With transition-state theory on r2SCAN+rVV10, we obtain for the reaction [C2H3O2]* + WCl5 → Cl* + [C2H3O2]WCl4 at a full inhibitor layer of acetic acid (bound by AcOH + OH* → C2H3O2* + H2O; 3.4 per nm²), less one molecule per cell, on OH-terminated amorphous SiO2 (4.1 OH nm⁻²) (supercell area 1.45 nm², p_gas = 10 Pa) (remark: not checked against measurements; an unconfirmed saddle; one patch of a glass that a learned potential made; the slab has a lower form; with estimated vibrations) a log10 of the frequency factor for reaction of the adsorbed molecule in s⁻¹ at 400 °C of 13.2 and a lg(k/s⁻¹) for the reaction starting from the adsorbed state, 400 °C of -0.2. Calculations on the reaction [C6H15O3Si]* + HfI4 → I* + [C6H15O3Si]HfI3* at a full inhibitor layer of trimethoxy(propyl)silane (bound by Si(nPr)(OMe)3 → SiC6H15O3* + ½ H2; 1.9 per nm²) on bare Ru(0001) (1.57 nm² cell, gas at 10 Pa) with transition-state theory on r2SCAN+rVV10 (remark: not checked against measurements; from a constrained structure, not a true saddle; the top may be a constrained point on the way into the layer; with estimated vibrations) yield a log10 of the frequency factor for reaction of the adsorbed molecule in s⁻¹ at 250 °C of 13.0 and a lg(k/s⁻¹) for the reaction starting from the adsorbed state, 250 °C of 11.9. Calculations on the reaction [C2H3O2]* + Hf(NMe2)4 → NMe2* + [C2H3O2]Hf(NMe2)3* (Hf(NMe2)4 = tetrakis(dimethylamido)hafnium) at a full inhibitor layer of acetic acid (bound by AcOH → C2H3O2* + ½ H2; 7.4 per nm²) on pristine W(110) (supercell area 1.48 nm², p_gas = 10 Pa) with transition-state theory on r2SCAN+rVV10 (remark: not checked against measurements; from a constrained structure, not a true saddle; with estimated vibrations) yield a log10 of the frequency factor for reaction of the adsorbed molecule in s⁻¹ at 250 °C of 8.5 and a lg(k/s⁻¹) for the reaction starting from the adsorbed state, 250 °C of -64.1. With transition-state theory on r2SCAN+rVV10, we obtain for the reaction Ru(dmbd)(CO)3 → RuC9H10O3(NH2)* (in which the surface's Si-N bond parts, with what it took from the surface in brackets; Ru(dmbd)(CO)3 = tricarbonyl(2,3-dimethylbutadiene)ruthenium) on a-Si3N4 with an areal density of 4.3 per nm² for NH2 and 4.3 per nm² for NH (supercell area 1.16 nm², p_gas = 10 Pa) (remark: this method missed its lab check on sticking probabilities; its edge-sharing tetrahedra may be unusually reactive; one patch of a glass that a learned potential made; the slab has a lower form; with estimated vibrations) a log10 of the frequency factor for reaction of the adsorbed molecule in s⁻¹ at 250 °C of 10.8 and a lg(k/s⁻¹) for the reaction starting from the adsorbed state, 250 °C of -6.4.